Crystal & Symmetry & System & Theory & Remark & Result \\
\hline
tetragonal Li3PO4 & I-42m, no. 121 & - & LDA & - & Voigt–Reuss–Hill shear modulus 43.47 GPa; Young's modulus E in the Hill approximation 110.9 GPa; elastic constant C11 123.9 GPa; elastic constant C12 53.71 GPa; elastic constant C13 68.84 GPa; elastic constant C33 112.1 GPa \\
SnSiGe2 & Pmm2 & Sb substituting for Ge (site 3 of 6), 1 in 16 & GAM & - & calculated energy gap between occupied and unoccupied states 0.000 eV \\
orthorhombic SrZnGa & Imm2, no. 44 & (100) face, t_film = 9.2 Å & r2SCAN & - & work function Φ 3.36 eV \\
tetragonal Ba2FeNbO6 & P4/mmm, no. 123 & - & r2SCAN & not the ground state & lattice parameter a 4.033 Å; c-axis lattice parameter 8.268 Å \\
orthorhombic GeF2 & P212121, no. 19 & Sn_{Ge} defect, doped with 6.25% tin & r2SCAN+rVV10 & - & lattice parameter a 4.491 Å; unit-cell edge length b 5.124 Å; c-axis lattice parameter 8.021 Å; average bond length at the dopant site (2 nearest neighbors) 2.122 Å; ΔV_atom/V_atom 0.893 % \\
trigonal IrNi2Sb6 & P-31m, no. 162 & Co_{Ni} defect, 1 of 6 replaced & r2SCAN & - & electronic DOS in a window of about ±0.4 eV centered on the Fermi energy 0.364 states/eV per atom \\
tetragonal ordered In0.4Ga0.6N & I-4m2, no. 119 & neutral Cu_{i} defect, 50 atoms per supercell & r2SCAN & - & maximum host-atom displacement Δr_max 0.132 Å \\
spinel MgV2O4 & - & Ca_{V} defect, doped with 25% calcium & SCAN & not the ground state; doubtful: the cells may differ in a second way, such as a distortion that only some of them made, so their differences needn't come from the stated change & electronic DOS in a window of about ±0.4 eV centered on the Fermi energy 0.327 states/eV per atom \\